| crystal | space group | case | method | result |
|---|---|---|---|---|
| Co6Ni9Ga | P-6m2 | (10-11) facet | r2SCAN | surface energy γ 2.3 J m-2 |
| KPaO3 | R-3c | - | r2SCANh, of the electrons alone, at long wavelengths | linear birefringence 0.001; optical index n 1.972 |